Simulation summary

Formula & Symmetry & System & Functional & Remark & Result \\
\hline
LaAuSO$_{2}$ & P2$_{1}$ & -2.4% biaxial strain parallel to (001) & r2SCAN & - & volume 19.7 Å³ per atom \\
Ta$_{3}$VRh$_{4}$ & I4/mmm & - & PBEsol & - & density of states within about 0.2 eV of the Fermi level 0.867 states/eV per atom \\
MgScIrPb & F-43m & - & LDA & doubtful: the result may owe much to the strain of another method's geometry & density of states within about 0.2 eV of the Fermi level 0.143 states/eV per atom \\
Fr$_{2}$YInI$_{6}$ & Fm-3m & - & SOGGA11 & - & volume 65.3 Å³ per atom \\